First-principles data

Ti₃W₄(0001) surface in R3̄m, No. 166, thickness t = 6.3 Å by WC (remark: doubtful: it includes the strain energy of another functional's geometry) → surface energy 3.62 J/m²
IrPTe in Pmn21, (010) surface, 9.8 Å film by sX-LDA (remark: doubtful: it includes the strain energy of another functional's geometry) → surface energy 1.46 J/m²
Nb₂Ru₃Al(110) surface in P4/mmm, No. 123, thickness t = 8.8 Å by r2SCAN → surface energy 2.16 J/m²
TiAl₂(010) surface in Pmmn, No. 59, thickness t = 5.6 Å by LDA (remark: doubtful: it includes the strain energy of another functional's geometry) → surface energy 1.83 J/m²
Sr₂CeIrO₆(010) surface in P2₁/c, No. 14, thickness t = 5.8 Å by r2SCAN → surface energy 1.17 J/m²
Mg5ZnGa4 in P4/mmm, (110) surface, 4.7 Å film by r2SCAN → surface energy 0.69 J/m²
RuPtO4 in P21/c, (010) surface, 6.7 Å film by r2SCAN → surface energy 1.83 J/m²
Hf2CuGa2 in P4/mbm, (100) surface, 12.7 Å film by LDA (remark: doubtful: it includes the strain energy of another functional's geometry) → surface energy 2.28 J/m²